DFT results

PBE0-D3(BJ)//ωB97X-D3(BJ) gives the gas-phase dissociative ionization e⁻ + Ir(C5Me5)(CO) → Ir(CO) + C5Me5⁺ + 2 e⁻ (remark: not checked against measurements; a ground state's spin is unsure) a thermochemical threshold at 0 K of 10.00 eV.